Task: estimate the r2SCAN + Boltzmann transport with a constant mean free path result for delta-Ni₅Ga₃ (geometry optimized at the r²SCAN level, axis convention c < a < b) (remark: this method missed its lab check).
Answer: apparent carrier concentration from the magnitude of the mean Hall coefficient at 295 K 2.91 ×10²² cm⁻³ and Hall mobility per nm of mean free path at 295 K 1.65 cm²/(V s)

Q: What does HSE06 + Boltzmann transport with a constant mean free path give for CaPdIn₄ (space group Cmcm, no. 63) (r²SCAN meta-GGA geometry, axes labelled b, c, a from longest to shortest) (remark: the same calculation in r2SCAN missed its lab check)?
A: The apparent carrier concentration from the magnitude of the mean Hall coefficient at 295 K is 3.28 ×10²² cm⁻³ and the Hall mobility per nm of mean free path at 295 K is 1.17 cm²/(V s).

Q: What does r2SCAN + Boltzmann transport with a constant mean free path give for Hf₂Ag (space group I4/mmm, no. 139) (cell and coordinates from the r²SCAN meta-GGA) (remark: this method missed its lab check)?
A: The apparent carrier concentration from the magnitude of the mean Hall coefficient at 295 K is 1.35 ×10²² cm⁻³ and the Hall mobility per nm of mean free path at 295 K is 2.22 cm²/(V s).

Task: estimate the r2SCAN + Boltzmann transport with a constant mean free path result for LaRh₃ (space group R-3m, no. 166) (cell and coordinates from the r²SCAN meta-GGA) (remark: this method missed its lab check; the bands' parts of the mean Hall coefficient nearly cancel, so unequal scattering could change even its sign).
Answer: apparent carrier concentration from the magnitude of the mean Hall coefficient at 295 K 13.9 ×10²² cm⁻³ and Hall mobility per nm of mean free path at 295 K 0.375 cm²/(V s)

Task: estimate the r2SCAN + Boltzmann transport with a constant mean free path result for LaIrGe₃ (space group I4mm, no. 107) (cell and coordinates from the r²SCAN meta-GGA) (remark: this method missed its lab check; the bands' parts of the mean Hall coefficient nearly cancel, so unequal scattering could change even its sign).
Answer: apparent carrier concentration from the magnitude of the mean Hall coefficient at 295 K 3.85 ×10²² cm⁻³ and Hall mobility per nm of mean free path at 295 K 0.741 cm²/(V s)

Task: estimate the PBEsol + Boltzmann transport with a constant mean free path result for C15 Au₂Bi (cell and coordinates from the r²SCAN meta-GGA) (remark: the same calculation in r2SCAN missed its lab check).
Answer: apparent carrier concentration from the magnitude of the mean Hall coefficient at 295 K 2.69 ×10²² cm⁻³ and Hall mobility per nm of mean free path at 295 K 0.942 cm²/(V s)

Q: What does r2SCAN+SOC + Boltzmann transport with a constant mean free path give for LaNiP (space group P63/mmc) (r2SCAN structure) (remark: the same calculation in r2SCAN missed its lab check; so anisotropic that a polycrystal's value can lie far from the mean)?
A: The apparent carrier concentration from the magnitude of the mean Hall coefficient at 295 K is 5.81 ×10²² cm⁻³ and the Hall mobility per nm of mean free path at 295 K is 0.394 cm²/(V s).

Task: estimate the PBEsol + Boltzmann transport with a constant mean free path result for LaNi9Si2 (space group I41/amd) (r2SCAN structure) (remark: the same calculation in r2SCAN missed its lab check; so anisotropic that a polycrystal's value can lie far from the mean).
Answer: apparent carrier concentration from the magnitude of the mean Hall coefficient at 295 K 18.5 ×10²² cm⁻³ and Hall mobility per nm of mean free path at 295 K 0.177 cm²/(V s)

Task: estimate the r2SCAN + Boltzmann transport with a constant mean free path result for C14 HfAl₂ (cell and coordinates from the r²SCAN meta-GGA) (remark: this method missed its lab check; the bands' parts of the mean Hall coefficient nearly cancel, so unequal scattering could change even its sign).
Answer: apparent carrier concentration from the magnitude of the mean Hall coefficient at 295 K 0.766 ×10²² cm⁻³ and Hall mobility per nm of mean free path at 295 K 2.06 cm²/(V s)

Task: estimate the HSE06 + Boltzmann transport with a constant mean free path result for LiCa₂Ge₃ (space group Pnnm, no. 58) (geometry optimized at the r²SCAN level, axis convention c < a < b) (remark: the same calculation in r2SCAN missed its lab check; so anisotropic that a polycrystal's value can lie far from the mean; numerically unsure, as it hardly conducts in one direction).
Answer: apparent carrier concentration from the magnitude of the mean Hall coefficient at 295 K 0.670 ×10²² cm⁻³

Q: What does r2SCAN+SOC + Boltzmann transport with a constant mean free path give for NaCl-type silver fluoride (cell and coordinates from the r²SCAN meta-GGA) (remark: the same calculation in r2SCAN missed its lab check; its Fermi surface is small, so slight doping could change this greatly; it has a gap, or nearly one, in some functional, so may be no metal; the lattice has imaginary phonons at 295 K in one or more functionals)?
A: The apparent carrier concentration from the magnitude of the mean Hall coefficient at 295 K is 0.0889 ×10²² cm⁻³ and the Hall mobility per nm of mean free path at 295 K is 1.78 cm²/(V s).

Task: estimate the r2SCAN+SOC + Boltzmann transport with a constant mean free path result for ScPt₂In (space group Fm-3m, no. 225) (cell and coordinates from the r²SCAN meta-GGA) (remark: the same calculation in r2SCAN missed its lab check; the lattice has imaginary phonons at 295 K in one or more functionals).
Answer: apparent carrier concentration from the magnitude of the mean Hall coefficient at 295 K 29.2 ×10²² cm⁻³ and Hall mobility per nm of mean free path at 295 K 0.211 cm²/(V s)

Task: estimate the r2SCAN + Boltzmann transport with a constant mean free path result for BaPd₂Sb₂ (space group I4/mmm, no. 139) (cell and coordinates from the r²SCAN meta-GGA) (remark: this method missed its lab check; without dispersion, so weakly bound layers or chains may lie too far apart; the bands' parts of the mean Hall coefficient nearly cancel, so unequal scattering could change even its sign).
Answer: apparent carrier concentration from the magnitude of the mean Hall coefficient at 295 K 16.4 ×10²² cm⁻³ and Hall mobility per nm of mean free path at 295 K 0.238 cm²/(V s)

Q: What does PBEsol + Boltzmann transport with a constant mean free path give for Pt₅ZnP (space group P4/mmm, no. 123) (cell and coordinates from the r²SCAN meta-GGA) (remark: the same calculation in r2SCAN missed its lab check)?
A: The apparent carrier concentration from the magnitude of the mean Hall coefficient at 295 K is 1.47 ×10²² cm⁻³ and the Hall mobility per nm of mean free path at 295 K is 2.89 cm²/(V s).

Q: What does LAK + Boltzmann transport with a constant mean free path give for ScRu3C (space group Pm-3m) (r2SCAN structure) (remark: the same calculation in r2SCAN missed its lab check)?
A: The apparent carrier concentration from the magnitude of the mean Hall coefficient at 295 K is 3.42 ×10²² cm⁻³ and the Hall mobility per nm of mean free path at 295 K is 1.29 cm²/(V s).

Task: estimate the r2SCAN+SOC + Boltzmann transport with a constant mean free path result for B20 rhodium silicide (space group P2₁3, no. 198) (cell and coordinates from the r²SCAN meta-GGA) (remark: the same calculation in r2SCAN missed its lab check; the mean Hall coefficient's sign depends on the scattering that is assumed).
Answer: apparent carrier concentration from the magnitude of the mean Hall coefficient at 295 K 55.8 ×10²² cm⁻³ and Hall mobility per nm of mean free path at 295 K 0.0143 cm²/(V s)

Task: estimate the HSE06 + Boltzmann transport with a constant mean free path result for koutekite (Cu₅As₂) (geometry optimized at the r²SCAN level, axis convention c < a < b) (remark: the same calculation in r2SCAN missed its lab check).
Answer: apparent carrier concentration from the magnitude of the mean Hall coefficient at 295 K 5.56 ×10²² cm⁻³ and Hall mobility per nm of mean free path at 295 K 0.750 cm²/(V s)

Task: estimate the PBEsol + Boltzmann transport with a constant mean free path result for CaMgPd (space group Pnma, no. 62) (after r2SCAN structural relaxation, unit cell with b < a < c) (remark: the same calculation in r2SCAN missed its lab check).
Answer: apparent carrier concentration from the magnitude of the mean Hall coefficient at 295 K 5.71 ×10²² cm⁻³ and Hall mobility per nm of mean free path at 295 K 0.662 cm²/(V s)

Q: What does r2SCAN + Boltzmann transport with a constant mean free path give for Mn5Si3-type Y₅Si₃ (cell and coordinates from the r²SCAN meta-GGA) (remark: this method missed its lab check)?
A: The apparent carrier concentration from the magnitude of the mean Hall coefficient at 295 K is 0.391 ×10²² cm⁻³ and the Hall mobility per nm of mean free path at 295 K is 3.84 cm²/(V s).

Task: estimate the PBEsol + Boltzmann transport with a constant mean free path result for rock-salt yttrium monosulfide (space group Fm-3m, no. 225) (cell and coordinates from the r²SCAN meta-GGA) (remark: the same calculation in r2SCAN missed its lab check).
Answer: apparent carrier concentration from the magnitude of the mean Hall coefficient at 295 K 2.99 ×10²² cm⁻³ and Hall mobility per nm of mean free path at 295 K 2.09 cm²/(V s)

Task: estimate the PBEsol + Boltzmann transport with a constant mean free path result for Nb₆Zn₇ (space group R-3m, no. 166) (cell and coordinates from the r²SCAN meta-GGA) (remark: the same calculation in r2SCAN missed its lab check).
Answer: apparent carrier concentration from the magnitude of the mean Hall coefficient at 295 K 1.78 ×10²² cm⁻³ and Hall mobility per nm of mean free path at 295 K 1.20 cm²/(V s)

Q: What does LAK + Boltzmann transport with a constant mean free path give for TlCu₂S₂ (space group I4/mmm, no. 139) (cell and coordinates from the r²SCAN meta-GGA) (remark: the same calculation in r2SCAN missed its lab check; so anisotropic that a polycrystal's value can lie far from the mean)?
A: The apparent carrier concentration from the magnitude of the mean Hall coefficient at 295 K is 1.63 ×10²² cm⁻³ and the Hall mobility per nm of mean free path at 295 K is 1.74 cm²/(V s).

Task: estimate the LAK + Boltzmann transport with a constant mean free path result for Nb₅Pd₄As₄ (space group I4/m, no. 87) (cell and coordinates from the r²SCAN meta-GGA) (remark: the same calculation in r2SCAN missed its lab check).
Answer: apparent carrier concentration from the magnitude of the mean Hall coefficient at 295 K 1.34 ×10²² cm⁻³ and Hall mobility per nm of mean free path at 295 K 1.81 cm²/(V s)

Task: estimate the PBEsol + Boltzmann transport with a constant mean free path result for L12 ScGa3 (space group Pm-3m) (r2SCAN structure) (remark: the same calculation in r2SCAN missed its lab check).
Answer: apparent carrier concentration from the magnitude of the mean Hall coefficient at 295 K 4.89 ×10²² cm⁻³ and Hall mobility per nm of mean free path at 295 K 1.41 cm²/(V s)